DFT results

methyl-terminated amorphous SiO2 with residual OH (2.8 Si-CH3 and 1.4 OH per nm²), a model of SiOCH, tricarbonyl(1,3-cyclohexadiene)ruthenium adsorbed on a full inhibitor layer of acetic acid (bound by AcOH + OH* → C2H3O2* + H2O; 0.7 per nm²), 1.45 nm² supercell / transition-state theory on r2SCAN+rVV10 (remark: not checked against measurements; one patch of a glass that a learned potential made; the slab may have a lower form; with estimated vibrations) / log10 of the rate constant of molecular desorption in s⁻¹ (150 °C): 12.4